Computed values

At the GGA-PBE level, a neutral Al-on-Sc antisite (AlSc) in ScAlO3 (scandium aluminum oxide) (space group R3c) (relative to the pure elements, supercell of 40 atoms) (remark: doubtful: it includes the strain energy of another functional's geometry) shows a formation enthalpy of 1.61 eV.
At the GGA-PBE level, a (11-20)-oriented surface of PbSnSeTe (space group R3m) (8.8-Å-thick slab) shows an ionization potential (IP) of 4.54 eV.
According to GGA-PBEsol, ordered In0.5Ga0.5Te0.75Se0.25 (space group Fmm2) has a formation enthalpy of -0.31 eV/atom.
According to PET-OMat-S (machine-learned potential), a sheet of Janus SnSSe (space group P3m1) (1 layer) (remark: doubtful: it includes the strain energy of another functional's geometry) has a formation enthalpy of -0.35 eV/atom.
At the GGA-PBEsol level, a sheet of Al3In2GaTe2Se4 (remark: doubtful) shows an electron affinity χ of 3.96 eV.
According to MACE-MPA-0 (machine-learned potential), BaSrZrRuO6 (space group Cm) has a Hill-averaged shear modulus GH of 59.28 GPa, an isotropic Young's modulus in the Voigt–Reuss–Hill (VRH) scheme of 153.6 GPa, a largest normal-mode wavenumber at the simulation cell's Brillouin-zone center of 620.1 1/cm, an E_mix (ref. Ba2ZrRuO6 and Sr2ZrRuO6, both C2/m) of 7.684 meV per atom, a Poisson's ratio (Hill) of 0.296 and a longitudinal wave velocity of the polycrystalline aggregate of 5.796 km s⁻¹.
At the rev-vdW-DF2 level, a sheet of SnO2 (space group P63mc) (1 layer) shows an electron affinity χ of 6.00 eV. In the lab, SnO2 (P42/mnm) shows an electron affinity of 5 eV.
At the LDA level, a (11-20)-oriented surface of CuPt-ordered Ga0.5Al0.5As (4.0-Å-thick slab) shows an electron affinity χ of 3.82 eV.
At the LDA level, a sheet of Mo2SeS3 shows a mean NN distance of 2.393 Å, a height difference Δz between the highest and lowest atoms of 3.254 Å, a lattice parameter a of 3.147 Å, a unit-cell parameter b of 5.445 Å, a mean interatomic distance between sulfur and its 3 nearest neighbouring atoms of 2.376 Å and a mean interatomic distance between selenium and its 3 nearest neighbouring atoms of 2.497 Å.
At the GGA-PBE level, CdScInSe4 (cadmium scandium indium selenide) (space group P222) shows a harmonic mean of the directional hole effective masses of 1.282 m0, a Hill-averaged shear modulus GH of 11.16 GPa, an isotropic Young's modulus in the Voigt–Reuss–Hill (VRH) scheme of 29.36 GPa, a largest normal-mode wavenumber at the simulation cell's Brillouin-zone center of 269.3 1/cm, an E_mix (ref. CdIn2Se4 and CdSc2Se4, both P-42m) of 12.97 meV per atom and a Poisson's ratio (Hill) of 0.316.
According to GGA-PBE, Na2CoSnO4 (sodium cobalt tin oxide) (space group C2/m) (remark: doubtful) has a harmonic mean of the directional hole effective masses of 5.339 m0.
At the r²SCAN level, a neutral O vacancy (VO) (3-fold site) in InMnO3 (indium manganese oxide) (space group P63/mmc) (simulation box of 30 atoms) (remark: not the ground state) shows a DOS within ~0.4 eV of EF of 0.123 states/eV per atom, a near-EF spin polarization of 77.57 %, a total spin magnetic moment of the cell of 24 Bohr magnetons and a maximum spin magnetic moment on a single atom of 3.788 Bohr magnetons.
According to GGA-PBEsol, intermetallic GdCo2Ni3 (space group Cmmm) (remark: not the ground state) has an average volume per atom of 13.2 Å³/atom.
At the WC level, a (110)-oriented surface of cubic AlN (space group F-43m) (10.9-Å-thick slab) shows a calculated band gap Eg of 2.53 eV. In experiments on bulk AlN (zincblende, F-43m), the band gap is 5.34 eV.
At the LDA level, Sn3S5Se (space group P3m1) shows a B0 of 41 GPa.
According to rev-vdW-DF2, GeSb2Se2Te2 (space group R3m) has an average volume per atom of 28.5 Å³/atom.
At the PET-MAD-S 1.6 (machine-learned potential) level, Ti4Nb2C3N3 (space group Pm) shows a formation enthalpy of -1.33 eV/atom.
According to r²SCAN+rVV10, a sheet of 1T-HfS2 (space group P-3m1) (layer count 4) has an electron affinity χ of 5.24 eV.
According to GGA-PBEsol, substitutional Mn on the Cu site (MnCu) in Cs2Cu2TiSe4 (cesium copper titanium selenide) (space group P42/mcm) (sublattice concentration 1/8) has a lattice parameter a of 5.787 Å, a unit-cell parameter c of 14.26 Å, an average of the 4 shortest interatomic distances from the doping site of 2.478 Å and a change in cell volume per atom of 0.540 %.
According to GGA-PBE, Pt substituting for Ni in CoNi3Si8 (space group Pm-3m) (1 in 6) has a lattice parameter a of 5.461 Å, an average of the 8 shortest interatomic distances from the doping site of 2.461 Å and a change in cell volume per atom of 3.079 %.
At the GGA-PBEsol level, In2Al5AsSbP5 (space group Cm) shows a harmonic mean of the directional hole effective masses of 0.366 m0 and an E_mix (ref. In2Al5AsSb6 and In2Al5AsP6, both P1) of 19.30 meV per atom.
According to GGA-PBEsol, Ti3NbC2 (titanium niobium carbide) (space group Imm2) has a DOS within ~0.4 eV of EF of 0.606 states/eV per atom.
According to GGA-PBEsol, a sheet of Hf4P2SeS3Cl2 (remark: doubtful: the gap is so narrow that the bands may be crossed or inverted) has a calculated band gap Eg of 0.07 eV.
According to GGA-PBEsol, intermetallic MnFe2Ni3 (space group Pmmm) has a net spin moment of 1.40 μ_B/atom.